{"compound": "gaseous Mo(iPrCp)2", "system": "name: bis(isopropylcyclopentadienyl)molybdenum", "method": "ωB97M-V without VV10//ωB97X-D3(BJ)", "remark": "not checked against measurements", "mean static electronic polarizability [Å³]": 31.5}
{"compound": "gaseous IrCp(CO)(py)", "system": "name: carbonyl(cyclopentadienyl)(pyridine)iridium", "method": "ωB97M-V without VV10//ωB97X-D3(BJ)", "remark": "not checked against measurements", "mean static electronic polarizability [Å³]": 26.1}
{"compound": "gaseous GeF4(PH3)", "system": "name: tetrafluoro(phosphine)germanium", "method": "ωB97M-V without VV10//ωB97X-D3(BJ)", "remark": "not checked against measurements", "mean static electronic polarizability [Å³]": 8.53}
{"compound": "gaseous HfCp2Cl", "system": "name: chlorobis(cyclopentadienyl)hafnium", "method": "ωB97M-V without VV10//ωB97X-D3(BJ)", "remark": "not checked against measurements", "mean static electronic polarizability [Å³]": 22.7}
{"compound": "gaseous ZnCl2(NH3)", "system": "name: amminedichlorozinc", "method": "ωB97M-V without VV10//ωB97X-D3(BJ)", "remark": "not checked against measurements", "mean static electronic polarizability [Å³]": 9.66}
{"compound": "gaseous FeH(CO)4", "system": "name: tetracarbonylhydridoiron", "method": "ωB97M-V without VV10//ωB97X-D3(BJ)", "remark": "not checked against measurements", "mean static electronic polarizability [Å³]": 13.5}
{"compound": "gaseous CoF", "system": "name: cobalt monofluoride", "method": "ωB97M-V without VV10//ωB97X-D3(BJ)", "remark": "not checked against measurements; a ground state's spin is unsure; spin-contaminated", "mean static electronic polarizability [Å³]": 6.28}
{"compound": "gaseous B(AsH3)", "system": "name: (arsine)boron", "method": "ωB97M-V without VV10//ωB97X-D3(BJ)", "remark": "not checked against measurements", "mean static electronic polarizability [Å³]": 10.1}
{"compound": "gaseous Ir(CO)2", "system": "name: dicarbonyliridium", "method": "ωB97M-V without VV10//ωB97X-D3(BJ)", "remark": "not checked against measurements", "mean static electronic polarizability [Å³]": 11.4}
{"compound": "gaseous AlMe2", "system": "name: dimethylaluminium", "method": "ωB97M-V without VV10//ωB97X-D3(BJ)", "remark": "not checked against measurements", "mean static electronic polarizability [Å³]": 10.5}
{"compound": "gaseous SiH(OEt)", "system": "name: ethoxohydridosilicon", "method": "ωB97M-V without VV10//ωB97X-D3(BJ)", "remark": "not checked against measurements", "mean static electronic polarizability [Å³]": 9.27}
{"compound": "gaseous CaI2", "system": "name: calcium diiodide", "method": "ωB97M-V without VV10//ωB97X-D3(BJ)", "remark": "not checked against measurements", "mean static electronic polarizability [Å³]": 15.5}
{"compound": "gaseous SbMe2(SMe)", "system": "name: (methanethiolato)dimethylantimony", "method": "ωB97M-V without VV10//ωB97X-D3(BJ)", "remark": "not checked against measurements", "mean static electronic polarizability [Å³]": 16.0}
{"compound": "gaseous CH2", "system": "name: methylene", "method": "ωB97M-V without VV10//ωB97X-D3(BJ)", "remark": "not checked against measurements", "mean static electronic polarizability [Å³]": 2.26}
{"compound": "gaseous SFCl", "system": "name: chlorofluorosulfur", "method": "ωB97M-V without VV10//ωB97X-D3(BJ)", "remark": "not checked against measurements", "mean static electronic polarizability [Å³]": 5.58}
{"compound": "gaseous GeClI3", "system": "name: chlorotriiodogermane", "method": "ωB97M-V without VV10//ωB97X-D3(BJ)", "remark": "not checked against measurements", "mean static electronic polarizability [Å³]": 22.4}
{"compound": "gaseous GeH(OMe)", "system": "name: hydrido(methoxo)germanium", "method": "ωB97M-V without VV10//ωB97X-D3(BJ)", "remark": "not checked against measurements", "mean static electronic polarizability [Å³]": 7.69}
{"compound": "gaseous Ti(OEt)3", "system": "name: triethoxotitanium", "method": "ωB97M-V without VV10//ωB97X-D3(BJ)", "remark": "not checked against measurements", "mean static electronic polarizability [Å³]": 19.4}
{"compound": "gaseous AsCl2(NCO)", "system": "name: dichloro(isocyanato)arsine", "method": "ωB97M-V without VV10//ωB97X-D3(BJ)", "remark": "not checked against measurements", "mean static electronic polarizability [Å³]": 11.7}
{"compound": "gaseous Zr(NEtMe)4", "system": "name: tetrakis(ethylmethylamido)zirconium (TEMAZ)", "method": "ωB97M-V without VV10//ωB97X-D3(BJ)", "remark": "not checked against measurements", "mean static electronic polarizability [Å³]": 34.6}
{"compound": "gaseous NbOCl", "system": "name: chlorooxoniobium", "method": "ωB97M-V without VV10//ωB97X-D3(BJ)", "remark": "not checked against measurements", "mean static electronic polarizability [Å³]": 10.6}
{"compound": "gaseous In(Me-amd)", "system": "name: (N,N'-dimethylacetamidinato)indium", "method": "ωB97M-V without VV10//ωB97X-D3(BJ)", "remark": "not checked against measurements", "mean static electronic polarizability [Å³]": 17.1}
{"compound": "gaseous Y(vinyl)Cl2", "system": "name: dichloro(vinyl)yttrium", "method": "ωB97M-V without VV10//ωB97X-D3(BJ)", "remark": "not checked against measurements", "mean static electronic polarizability [Å³]": 13.2}
{"compound": "gaseous SiH2(OSiH3)", "system": "name: dihydrido(siloxo)silicon", "method": "ωB97M-V without VV10//ωB97X-D3(BJ)", "remark": "not checked against measurements", "mean static electronic polarizability [Å³]": 9.10}